Simulation summary

According to LDA, InB3P3As (Cm) has a density of states within about 0.2 eV of the Fermi level of 0.052 states/eV per atom. At the r2SCAN level, Hf2OsIn (P4/mmm) (constrained to the Hf2FeIn lattice) shows a density of states within about 0.2 eV of the Fermi level of 0.691 states/eV per atom. According to r2SCAN, UCo2Ni2Sn (Imm2) (+3.6% isotropic strain within the (100) plane) (remark: doubtful: the average over energy may be far from the value at the Fermi level itself, and can even change the other way) has a density of states within about 0.2 eV of the Fermi level of 1.150 states/eV per atom. According to HSE06, Pt4S (P-421c) (remark: doubtful: the average over energy may be far from the value at the Fermi level itself, and can even change the other way) has a density of states within about 0.2 eV of the Fermi level of 0.256 states/eV per atom.